{"formula": "wurtzite Al0.75Sc0.25N with Si on 6.25% of the cation sites and compensating vacancies on 2.08% of the cation sites", "case": "(0001) film at +2% biaxial strain, one quasi-random Al32Sc12Si3N48 cell, lowest unconstrained path found for polarization reversal in 48 formula units", "xc": "LDA", "remark": "not checked against measurements", "energy barrier for polarization reversal [meV per formula unit]": 53.2}
{"formula": "perovskite BaTiO₃/BaSnO₃ (001) superlattice", "case": "repeating sequence of 1 then 1 cation planes, unstressed cell", "xc": "HSE06 on r²SCAN+rVV10 geometries", "remark": "not checked against measurements", "E − 0.5 E(perovskite BaTiO₃) − 0.5 E(perovskite BaSnO₃) [meV per formula unit]": -4.8}
{"formula": "gallium zinc oxide (amorphous, 1 Ga per 5 Zn)", "case": "Ga atom (neighbours O at 1.82, 1.82, 1.83 and 1.93 Å; nearest metal Zn at 3.04 Å; 2.48 Å from the defect) at interstitial H (charge +1; as a hydroxyl; nearest metals Ga at 2.5 Å, Zn at 2.6 Å, Zn at 2.9 Å, Zn at 2.9 Å and Zn at 3.0 Å)", "xc": "r²SCAN", "remark": "such values missed their lab check; a learned potential made the glass", "⁷¹Ga quadrupolar coupling constant C_Q [MHz]": 18.5, "quadrupole asymmetry parameter η": 0.74}
{"formula": "indium zinc oxide (amorphous, 1 In per 5 Zn)", "case": "O atom (bonded to 3 Zn; 3.44 Å from the defect) at interstitial H (charge +1; as a hydroxyl; nearest metals Zn at 2.4 Å, Zn at 2.5 Å, Zn at 2.5 Å, Zn at 2.6 Å and In at 2.7 Å)", "xc": "HSE06 on r²SCAN geometries", "remark": "such values missed their lab check; a learned potential made the glass", "¹⁷O quadrupole coupling C_Q (eQV_zz/h) [MHz]": 4.66}
{"formula": "In-Ga-Zn oxide (amorphous, 1:1:4 metal atomic ratio)", "case": "mean spectrum of 8 random O atoms, undefected host, quenched structure no. 5, broadening width 1 eV, energies corrected to reproduce the experimental peak in ZnO", "xc": "r²SCAN with a full core hole", "remark": "such values missed their lab check; a learned potential made the glass", "oxygen K-edge XAS onset (0.25 Mb cross-section threshold) [eV]": 531.97, "centre of gravity of the oxygen K-edge X-ray absorption spectrum over 528–548 eV [eV]": 538.57, "photon energy at the only peak of the oxygen K-edge X-ray absorption spectrum [eV]": 534.3}
{"formula": "six-coordinate site of α-AlF₃(011̄2)", "case": "ligand transfer F* + HCl → Cl* + HF, which hands Cl to a top Al atom (originally bonded to 6 F), surface unit cell of 1.92 nm²", "xc": "r²SCAN+rVV10", "remark": "not checked against measurements", "lowest bound-state energy found, referenced to the separated reactants [eV]": -1.30, "ΔE_rxn from the most strongly bound state found to the separated products [eV]": 1.66}
{"formula": "polar Pca2_1 HfO₂(001) slab between the Ti faces of two TiN(111) electrodes shorted together", "case": "8 cation planes thick, rock-salt TiN strained to fit the film, abrupt single-domain model, polarization counted from cubic fluorite, with 1/2 O removed and 1/2 N added for each outermost cation at its top interface, polarized away from the top interface, at the interface that the polarization points toward", "xc": "r²SCAN+rVV10", "remark": "not checked against measurements", "interfacial separation (outermost film cations to first electrode plane) [Å]": 2.60, "out-of-plane buckling of the electrode's atomic layer adjacent to the film [Å]": 0.25, "net Bader charge on the half of the electrode adjacent to the interface [e/nm²]": 4.02, "mean Bader charge q_Bader of the film's outermost O [e]": -1.34, "max. height of film O above the film's terminating cation layer [Å]": 1.40}
{"formula": "Bi at the Σ13 (431)[-111] symmetric tilt grain boundary in bcc Mo", "case": "one solute atom per 1.01 nm²", "xc": "GGA-PBEsol", "remark": "only its sign in r2SCAN was checked against measurements", "ΔW_sep per solute atom (Rice-Wang), as-cleaved solute site, negative for embrittlement [eV]": -2.46}
{"formula": "α-cristobalite SiO₂(101) with a single-silanol density of 4.9 nm⁻²", "case": "reaction O-B(NMe2)2* + H2O → O-B(NMe2)(OH)* + HNMe2 (co-reactant's ligand exchange; following O-H* + B(NMe2)3 → O-B(NMe2)2* + HNMe2; the grafted B is bonded to one O of the surface), 1.63 nm² surface cell", "xc": "HSE06-D3(BJ)//r²SCAN+rVV10", "remark": "r2SCAN+rVV10 missed its lab check on barriers; a lower path may exist", "intrinsic activation energy (adsorbed state to transition state) [eV]": 0.98, "barrier height measured from the separated reactants [eV]": 0.24, "reverse activation energy relative to the adsorbed products [eV]": 1.10}
{"formula": "Ag substituting for Ti at the (113) twin boundary in C54 TiSi2", "case": "substituting for Ti 3.5 Å from the boundary plane, one solute atom per 0.72 nm², with a the shortest axis and c the longest", "xc": "r²SCAN", "remark": "not checked against measurements", "E_seg relative to a substitutional site in bulk TiSi₂ (negative if bound) [eV]": -0.22}
{"formula": "AlN(0001) at 3 F per 4 top-layer Al, in which 4.0 N atoms per nm² have each been replaced by 3 F", "case": "reaction N(surface) + 3 HF(g) → 3 F(surface) + NH3(g), surface unit cell of 1.00 nm²", "xc": "(RPA+rSE)@PBEsol//r²SCAN+rVV10", "remark": "not checked against measurements; a rebuilt layer, which a real surface needn't reach; the polar slab has an unscreened field", "mean ΔE_rxn from zero up to this coverage [eV]": -4.53}
{"formula": "In-Ga-Zn oxide (amorphous, 1:3:6 metal atomic ratio)", "case": "O vacancy with one H 2.3 Å away (charge 0; as H on metal; the missing O was bonded to 1 Ga and 2 Zn; the metals nearest to the vacant site are Ga at 1.7 Å, Zn at 1.8 Å, Zn at 2.2 Å, Zn at 2.6 Å and Ga at 3.2 Å)", "xc": "HSE06 on r²SCAN geometries", "remark": "not checked against measurements; a learned potential made the glass; this form is never the stable one in HSE06", "rms width of the whole ESR spectrum from In, Ga and H hyperfine coupling [mT]": 94.1, "rms EPR linewidth ΔB_rms (whole pattern, In, Ga and H hyperfine structure, top-contributing nucleus left out) [mT]": 10.4, "fractional spin participation ratio in a supercell of approximately 150 atoms": 0.038}
{"formula": "clean GaN(101̄0)", "case": "ordered monolayer of the alcohol C10H5F17O (R-OH → RO* + H*, R = 1H,1H,2H,2H-perfluorodecyl, H* on a surface anion)", "xc": "BEEF-vdW on rev-vdW-DF2 geometries", "remark": "this kind of calculation missed its lab check", "packing density with the lowest energy per molecule among 2.03, 2.43 and 3.04 [molecules/nm²]": 3.04}
{"formula": "otherwise clean AlSb(110)", "case": "reaction AsH3(g) + Cl* → AsH2* + HCl(g) (exchange with a surface group; the molecule's H atom bonds to the surface group's Cl atom, and the rest of the molecule stays on the surface) at a surface Al atom, a neighbouring Sb bears H, 1.61 nm² cell", "xc": "RPBE//r²SCAN+rVV10", "remark": "not checked against measurements; a lower path may exist; no saddle was found; the barrier may be largely the molecule's release from another site", "ΔE‡ (from the adsorbed state) [eV]": 1.56}
{"formula": "Al(dmap)I adsorbed on Al-terminated NiAl(100)", "case": "dmap: 1-dimethylamino-2-propoxide", "xc": "RPBE//rev-vdW-DF2", "remark": "the same calculation in rev-vdW-DF2 missed its lab check; some starts fell apart, so it may be short-lived", "E_form (ref. Al(s), CH₄(g), H₂O(g), NH₃(g), HI(g), H₂(g)) [eV]": 2.52}
{"formula": "MgAl₂O₄ spinel", "sg": "Fd3̄m, #227", "case": "point defect Pb_Al", "xc": "DD-RSH-CAM", "r_min(Pb–O), charge state q = +1 [Å]": 2.09, "lead displacement from the lattice site in the +1 charge state [Å]": 0.00, "r_min(Pb–O), charge state q = -1 [Å]": 2.33, "lead displacement from the lattice site in the -1 charge state [Å]": 0.10, "r_min(Pb–O), charge state q = -2 [Å]": 2.36, "lead displacement from the lattice site in the -2 charge state [Å]": 0.00}